First-principles data

Fr2TlAuCl6 (space group Fm-3m)
functional: r2SCAN+rVV10
colour CIELAB (L*): 59
colour CIELAB (a*): 12
colour CIELAB (b*): 69
colour CIELAB (C*): 70

Y2RuAu (space group Fm-3m)
functional: r2SCAN meta-GGA
colour CIELAB (L*): 75
colour CIELAB (a*): 0.00
colour CIELAB (b*): 5
colour CIELAB (C*): 5

PdAuSn4 (space group P4/mmm)
functional: r2SCAN meta-GGA
colour CIELAB (L*): 87
colour CIELAB (a*): 2
colour CIELAB (b*): 9
colour CIELAB (C*): 9

Ti2Co2Pt (space group P4/mbm)
functional: r2SCAN meta-GGA
colour CIELAB (L*): 78
colour CIELAB (a*): 1
colour CIELAB (b*): -3
colour CIELAB (C*): 3

Pd3S4 (space group Fd-3m)
functional: r2SCAN meta-GGA
colour CIELAB (L*): 82
colour CIELAB (a*): -4
colour CIELAB (b*): 18
colour CIELAB (C*): 18

LaCoSiN (space group P4/nmm)
functional: r2SCAN meta-GGA
colour CIELAB (L*): 65
colour CIELAB (a*): 1
colour CIELAB (b*): -2
colour CIELAB (C*): 2

Ca2YSnO (space group P4/mmm)
functional: r2SCAN meta-GGA
colour CIELAB (L*): 63
colour CIELAB (a*): -3
colour CIELAB (b*): -9
colour CIELAB (C*): 10

half-Heusler NbCoSb (space group F-43m)
functional: r2SCAN meta-GGA
colour CIELAB (L*): 80
colour CIELAB (a*): -7
colour CIELAB (b*): 1
colour CIELAB (C*): 7

CaSnGe (space group Cmcm)
functional: r2SCAN meta-GGA
colour CIELAB (L*): 82
colour CIELAB (a*): -1
colour CIELAB (b*): 11
colour CIELAB (C*): 11

La2RuZn2 (space group C2/m)
functional: r2SCAN meta-GGA
colour CIELAB (L*): 80
colour CIELAB (a*): 1
colour CIELAB (b*): 0.00
colour CIELAB (C*): 1

PrNiGe (space group Pnma)
functional: r2SCAN meta-GGA
colour CIELAB (L*): 72
colour CIELAB (a*): 3
colour CIELAB (b*): -1
colour CIELAB (C*): 3

BaPdCuSi2 (space group I-4m2)
functional: r2SCAN meta-GGA
colour CIELAB (L*): 70
colour CIELAB (a*): 15
colour CIELAB (b*): 6
colour CIELAB (C*): 16